Simulation summary

Task: estimate the r2SCAN+U result for Sr3Ni2O5 in Immm, No. 71.
Answer: vibrational free energy (50 K) 53 meV/atom, vibrational free energy (100 K) 51 meV/atom, vibrational free energy (200 K) 41 meV/atom, vibrational free energy (298 K) 21 meV/atom, vibrational free energy (600 K) -77 meV/atom and vibrational free energy (1000 K) -264 meV/atom